At the HSE06-D3(BJ)//r2SCAN+rVV10 level, the reaction Ti* + 4 F* + 3 HCOOH(g) → Ti vacancy + TiF(HCOO)3(g) + 3 HF(g) at a top Ti atom (originally bonded to 4 O and 2 F) on fluorinated anatase TiO2(101), with 10.3 F per nm² (1.16 nm² cell) (remark: r2SCAN+rVV10 missed its lab check on which materials etch) shows a ΔE_rxn per atom removed (overall reaction) of 4.81 eV.
According to r2SCAN+rVV10, the band of the antisymmetric C-H stretch of CH3 bonded to N (the lower in wavenumber of 2 such; 6 modes per cell) at the reacting site after the step O-H* + HfCp(NMe2)3 → O-Hf(NMe2)3* + CpH on OH-terminated α-cristobalite SiO2(101) with 4.9 single Si-OH groups per nm² (1.6 nm² cell) (remark: such values missed their lab check in r2SCAN+rVV10; the product may have lower forms) has a lowest harmonic normal-mode frequency within the band of 2965 cm^-1 and a highest harmonic frequency in the band of 3005 cm^-1.
According to RPBE//r2SCAN+rVV10, the reaction Si2H6(g) → SiH3* + SiH3* (dissociative adsorption) at the two atoms of one dimer (bare As and bare As) on clean c(4×4)β-reconstructed AlAs(001) surface (the dimer is the middle one of its block, 1.28 nm² cell) (remark: not checked against measurements; other bonds change too) has a product energy relative to the isolated reactants of 1.32 eV.
According to r2SCAN+rVV10, wurtzite AlN with 8.33% Li and 8.33% P on the cation sublattice (stress-free, one quasi-random Al40Li4P4N48 cell, lowest unconstrained path found for polarization reversal in 48 formula units) has a V‡ per cation site of 20.95 Å^3, a c/a ratio at the transition state of 1.620 and a calculated energy gap (at the transition state) of 1.92 eV.
According to r2SCAN+rVV10, α-PbO2-type TiO2 with 1 In for Ti and 1 F for O in 16 formula units (lowest arrangement found, stress-free, space group P1) (remark: not checked against measurements; the α-PbO2-type cell's phonons weren't tested) has a mean titanium–ligand distance of 1.939 Å, an effective coordination number of Ti of 5.5, a mean indium–ligand distance of 2.106 Å and an effective coordination number of In of 5.8.
According to transition-state theory on r2SCAN+rVV10 with RPBE's prefactor, a single In adatom at an A step (with a square microfacet) of Ni(111) (remark: this method missed its lab check on barriers) has a jump rate per path parallel to the step at its foot, 25 °C of 8.2e+08 s⁻¹, a jump rate per path parallel to the step at its foot, 100 °C of 3.8e+09 s⁻¹, a jump rate per path parallel to the step at its foot, 250 °C of 2.2e+10 s⁻¹ and a jump rate per path parallel to the step at its foot, 400 °C of 5.9e+10 s⁻¹.
At the HISS level, the vacancy-As pair (V_Si–As_Si) in 4H-SiC (on the hexagonal site of Si and the quasi-cubic site of Si, net spin 3 μB at charge 0 and 2 μB at charge -1, in a metastable form at charge -1) (remark: the same atoms are lower as another defect; the spin is unsure; this method missed its lab check) shows an ε(0/-) − Ev of 2.28 eV and an Ec − ε(0/-) of 1.40 eV.
At the ωB97M-V//ωB97X-D3(BJ) level, gaseous Sb(SMe)2 (name: bis(methanethiolato)antimony) (remark: not checked against measurements) shows an IP_ad of 6.85 eV.
According to r2SCAN+rVV10, a free-standing (011) slab of polar orthorhombic (Pca21) ZrO2 with 8 cation layers (polar axis c, at -3% biaxial strain, bare) (remark: not checked against measurements; it may have no barrier to the lower form; only metastable) has a mean cation–anion bond length in cation layer 1 (numbered from the positively polarized face) of 2.039 Å, a mean cation–anion bond length in cation layer 2 (numbered from the positively polarized face) of 2.112 Å, a mean cation–anion bond length in cation layer 3 (numbered from the positively polarized face) of 2.107 Å, a mean cation–anion bond length in cation layer 4 (numbered from the positively polarized face) of 2.123 Å, a mean cation–anion bond length in cation layer 5 (numbered from the positively polarized face) of 2.120 Å and a mean cation–anion bond length in cation layer 6 (numbered from the positively polarized face) of 2.124 Å.
According to optB86b-vdW on r2SCAN geometries, Cr migration by the vacancy mechanism in Ni2Al3 (space group P-3m1) (on Al's site, paired with a vacancy of Al, rich limits set by the pure elements or spontaneous vacancies, ignoring other compounds) (remark: the same calculation in r2SCAN missed its lab check; an upper bound; diffusion in real samples may be far faster) has an activation energy of diffusion with equilibrium vacancies, Ni-rich of 2.48 eV and an activation energy of diffusion with equilibrium vacancies, Al-rich of 3.51 eV.
At the PBE0-D3(BJ)//ωB97X-D3(BJ) level, the gas-phase dissociative electron attachment e⁻ + TeH(NEt2) → TeH⁻ + NEt2 (remark: not checked against measurements) shows a thermochemical threshold at 0 K of -0.42 eV.
According to PBEsol on HSE06 geometries, a Cr dopant on a Si site (Cr_Si) in Si2N2O (space group Cmc21) (charge 0, spin 1, about C1 symmetry, nucleus: Si with 1 O at 1.62 Å and 3 N at 1.71 to 1.73 Å, 3.14 Å from the atom with the most spin) (remark: the isotropic part lacks core polarization) has an A_iso(²⁹Si) of -12.4 MHz and an anisotropic HF interaction constant b for ²⁹Si (defined by A∥ = a + 2b) of -0.99 MHz.
At the HSE06 on r2SCAN+rVV10 geometries level, Ti-doped antipolar orthorhombic Pbca Hf0.5Zr0.5O2 with 12.5% of the cation sites occupied by Ti (clamped to the polar phase's (111) plane at 0% biaxial strain, in its own lowest orientation, one quasi-random Hf14Zr14Ti4O64 cell) (remark: not checked against measurements) shows a HOMO offset relative to the polar Pca2_1 film, with levels aligned at the anions of -0.09 eV and a CBM position referenced to the CBM of the polar Pca21 film, using anion alignment of -0.13 eV.
At the HSE06 on r2SCAN geometries level, MgZnO2 (Pmc21) with Al on 12.5% of the Mg sites (2.6×10²¹ cm⁻³) (ordered alloy, periodic array of neutral dopants, at the undoped r2SCAN lattice, no spin-orbit coupling) (remark: this method missed its lab check) shows an a-axis optical mass m*_opt (undoped host, rigid bands, same electron concentration) of 0.567 m_0, an optical (conductivity) effective mass of electrons in the b direction (undoped host, RBA, same carrier density) of 0.584 m_0 and a rigid-band optical mass m*_opt along c of the undoped crystal at matched electron density of 0.574 m_0.
According to DFT (PBEsol), perovskite SrTiO3 with 2 Sr replaced by Ba and 2 Ti by Hf in a supercell of 8 formula units (one quasi-random cell, stress-free, space group Cc, pseudocubic axes a ≤ b ≤ c, single domain at 0 K and fixed strain) (remark: the same calculation in r2SCAN+rVV10 missed its lab check; the cell is polar, so this may be a frozen ferroelectric's response; omits the quantum motion that keeps real SrTiO3 non-polar) has a static relative permittivity εr (lowest principal value) of 41.5, a second-largest eigenvalue of the total (electronic + ionic) dielectric tensor of 83.4 and a maximum principal static relative permittivity of 84.6.
According to r2SCAN on r2SCAN+rVV10 geometries, a free-standing (101) film of 6 cation layers cut from tetragonal (P42/nmc) Hf0.5Zr0.5O2 (indexed on a 3.6 × 3.6 × 5.2 Å cell, Hf and Zr in alternate planes, bare, doped with 1 Zn for Hf and 1 O vacancy per 45 Å² cell, dopants in the outermost cation layer) (remark: not checked against measurements; the doped film is only metastable) has a Zn substitution energy, wurtzite ZnO in, monoclinic HfO2 out of 0.379 eV per Zn and an E_vac offset change vs. undoped film (dopant-side face − far face) of -0.06 eV.